## Ba3Zr2HfO9 (P4/mmm)
SevenNet-0 (machine-learned potential) results
compression modulus: 155 GPa

## Sc2InAlN4 (P3m1)
PBEsol results
compression modulus: 148 GPa

## HfZr$_2$N$_3$ (P$\bar{3}$m1)
PBEsol results
compression modulus: 276 GPa

## AuSrH3 (Pm-3m)
PET-OMat-S (machine-learned potential) results
compression modulus: 73 GPa

## SnTiS$_2$Se$_2$ (P3m1)
rVV10 results
compression modulus: 37 GPa

## Cd4Zn2S3Se3 (P3m1)
PET-OMAD-S (machine-learned potential) results
compression modulus: 58 GPa

## In$_8$P$_7$As (Fmm2)
PET-OMAD-S (machine-learned potential) results
compression modulus: 63 GPa

## Ba$_2$AlTaO$_6$ (P4/mmm)
PBE results
compression modulus: 156 GPa

## omeiite (OsAs2) (Pnnm)
PBE results
compression modulus: 165 GPa

## GaInSb$_2$ (P3m1)
r2SCAN results
compression modulus: 47 GPa

## BaCdC$_2$O$_6$ (R$\bar{3}$m), on the lattice of BaMgC2O6
MACE-MPA-0 (machine-learned potential) results
compression modulus: 109 GPa

## HfWSi (Ima2)
PET-OMAD-S (machine-learned potential) results
compression modulus: 188 GPa